compound	system	functional	remark	result
amorphous SiO2 with 4.1 OH per nm²	band of the symmetric Si-Cl stretch of Cl bonded to Si (mixed with the motion of the slab's own bonds; skeletal bend at Si bonded to three Cl and O; one mode per cell) at the reacting site before the step O-H* + O-SiCl3* → (O)2SiCl2* + HCl (earlier: SiCl4 binds at O-H and loses Cl as HCl), 1.5 nm² cell	r2SCAN+rVV10	not checked against measurements; one small patch, and a learned potential made the glass; less sure, as it couples to atoms that were held	IIR per cell (E ⊥ surface) 15 km/mol
H-passivated Si(100)-2×1 surface made up of H–Si–Si–H dimers	band of the bend of CH bonded to two C and Hf (mixed with the C-C stretch of CH bonded to two C and Hf; the 4th highest in wavenumber of 6 such; 2 modes per cell) at the reacting site after the step Si-H* + HfCp(NMe2)3 → Si-Hf(C5H5)(NMe2)2* + HNMe2, 1.2 nm² cell	PBEsol	not checked against measurements; the product may have lower forms; rough, from few k-points	IR band intensity per simulation cell (sum over both field directions parallel to the surface) 39 km/mol
hydroxylated α-Al2O3(0001) surface with 15.3 bridging OH groups per nm²	band of the Si-O stretch of O bonded to two Al and Si (mixed with the skeletal bend at Si bonded to three C and O; one mode per cell) at the reacting site after the step O-H* + SiMe3Cl → O-SiMe3* + HCl, 1.4 nm² cell	PBEsol	not checked against measurements; the product may have lower forms	IIR per cell (E ⊥ surface) 160 km/mol
hydroxylated monoclinic HfO2(-111), with 2.3 terminal OH and 2.3 bridging OH per nm²	band of the rock of CH3 bonded to C (mixed with the twist of CH2 bonded to C and S; C-C stretch of CH3 bonded to C; the higher in wavenumber of 2 such; 2 modes per cell) at the reacting site after the step OH* + EtSH → SEt* + H2O, 1.3 nm² cell	rev-vdW-DF2	not checked against measurements; the product may have lower forms	IIR per cell (E ⊥ surface) 0.8 km/mol